CrAl2 in I41/amd, (001) surface, 17.3 Å film by DFT-LDA → N(E) within ~0.2 eV of E$_F$ 0.605 states/eV per atom, near-E$_F$ spin polarization 15.53 %, largest on-site spin moment 3.484 μ_B
orthorhombic TiNiGeSi (100) surface in Pmn2$_1$, #31, 5.8 Å thick by DFT (r2SCAN) → N(E) within ~0.2 eV of E$_F$ 0.754 states/eV per atom
tetragonal intermetallic AgCu$_5$ (110) surface in P4/mmm, #123, 5.6 Å thick by r²SCAN+SOC → N(E) within ~0.2 eV of E$_F$ 0.373 states/eV per atom
tetragonal intermetallic AgInSn$_2$ in P4/mmm, #123 by DFT (r2SCAN) → N(E) within ~0.2 eV of E$_F$ 0.402 states/eV per atom, average electron speed at the Fermi level 9.729 10⁵ m/s